According to r2SCAN, interstitial F in Al8SbAs7 (F-43m) (an ordered alloy) has a d_NN(F–Al) at q = +1 of 1.75 Å.

At the HSE06 level, a F dopant on an O site (FO) in rhombohedral LaAlO₃ (remark: this charge state isn't settled) shows a d_NN(F–Al) at q = +1 of 2.02 Å and a distance of the F atom from the lattice site, charge +1 of 0.01 Å.